Computed values

crystal, symmetry, case, functional, ΔHf [eV/atom]
Fe6NiO24RhSr8, "P4/mmm, #123", -, r2SCAN meta-GGA, -2.2
N10V2W7, "Pmm2, #25", -, r2SCAN meta-GGA, -0.6
La3Tl, "Pm-3m, #221", -, r2SCAN meta-GGA, -0.3
AsCs5Mo4O16, "P-1, #2", no spin, r2SCAN meta-GGA, -2.1
CInMn3, "Pm-3m, #221", -, r2SCAN meta-GGA, -0.1
LaORbSb2Zn2, "P4/nmm, #129", -, r2SCAN+rVV10, -1.3
CuMg4O5, I4/m, -, r2SCAN+U, -2.6
aluminum oxyfluoride (AlOF), "Pmn21, #31", -, r2SCAN meta-GGA, -3.5
Ba2Bi5KO12, "P1, #1", -, r2SCAN meta-GGA, -1.6
SiOS3, I-4, -, r2SCAN+rVV10, -1.0
As2Cs6Se7, "P21/m, #11", -, HSE06+D3, -1.0
Al2Ca2N4Sr, "Pnna, #52", -, r2SCAN meta-GGA, -1.3
Mo5As4, I4/m, -, r2SCAN meta-GGA, -0.3
B4HfNb, "R-3m, #166", -, r2SCAN meta-GGA, -0.9
Al2BeO6Si, "Pmna, #53", -, r2SCAN meta-GGA, -3.1
As25Ga27N2, "P1, #1", -, HSE06 hybrid DFT, -0.4